Computed values

Crystal	Space group	System	Theory	Remark	Result
single gas-phase pair of neutral Cu atoms	-	lowest electronic state found, the interaction energy over the bare nuclei's repulsion	scalar-relativistic r²SCAN	not checked against measurements	screening function (0.25 Å apart) 0.182; screening function (0.3 Å apart) 0.141; screening function (0.35 Å apart) 0.113; screening function (0.4 Å apart) 0.0868; screening function (0.45 Å apart) 0.0669; screening function (0.5 Å apart) 0.0524
amorphous multicomponent oxide with In, Ga and Zn cations in a mole ratio of 1:1:4	-	Ga atom (bonded to 4 O; 3.41 Å from the defect) at an O vacancy (charge 0; the missing O was bonded to 1 In and 3 Zn; nearest metals Zn at 1.5 Å, Zn at 1.7 Å, Zn at 1.8 Å, In at 2.3 Å and Zn at 3.3 Å)	LAK on r²SCAN geometries	such values missed their lab check; a learned potential made the glass	quadrupole coupling C_Q of ⁷¹Ga -13.9 MHz
HfZrO4	Cmmm	As on O's site, on the 4g site with 1 Hf + 2 Zr neighbours at a mean 2.10 Å	DFT (r2SCAN)	-	distance from the As atom to its nearest neighbour, O (charge +5) 1.73 Å; displacement of the As atom from the lattice site (charge +5) 1.63 Å; distance from the As atom to its nearest neighbour, O (charge +3) 1.82 Å; displacement of the As atom from the lattice site (charge +3) 1.56 Å; distance from the As atom to its nearest neighbour, Hf (charge -1) 2.46 Å; displacement of the As atom from the lattice site (charge -1) 0.78 Å
AlCl₃ on unpassivated amorphous HfO₂	-	coverage 0.84 per nm², intact	r²SCAN+rVV10	not checked against measurements; one small patch, and a learned potential made the glass; counts from the monomer, though the vapour can be largely dimers	adsorption energy (negative if bound) -3.71 eV
pair of neutral Ar and Au atoms in vacuum	-	lowest electronic state found, relative to the separate atoms	scalar-relativistic LDA	not checked against measurements	interaction energy (0.7 Å apart) 649.6 eV; interaction energy (0.8 Å apart) 387.4 eV; interaction energy (0.9 Å apart) 236.0 eV; interaction energy (1 Å apart) 147.8 eV; interaction energy (1.1 Å apart) 94.66 eV; interaction energy (1.2 Å apart) 61.39 eV
clean Co(0001) surface	-	surface Co atom (bonded to 9 Co, and to Ru of the adsorbate; 0.1 Å below the adsorbate-free surface's top heavy atom) beside the adsorbed product of the step Ru(dmbd)(CO)3 → Ru(dmbd)(CO)2* + CO* (dmbd = 2,3-dimethylbutadiene), coverage 1.19 per nm²	r²SCAN ΔSCF on r²SCAN+rVV10 geometries	its lab check passed, but had no case like this; its calibration, in a metal, may not carry over; the product may have lower forms; about the mean of a spin-split line	core-level Co 2p3/2 binding energy (from the Fermi level, calibrated to one measured line) 778.44 eV
Si3N4	P63/m	β-Si3N4-type structure, in tension along [10-11], other stresses relaxed	DFT (r2SCAN)	-	volume change (at 26.2% tensile strain) 14.7 %; volume change (at 27.5% tensile strain) 16.5 %
As2 Co1	No. 58	r2SCAN structure, axes c < a < b	DFT-PBEsol	-	ballistic conductance per area (across the (111) plane) 0.416 ×10¹⁵ S/m²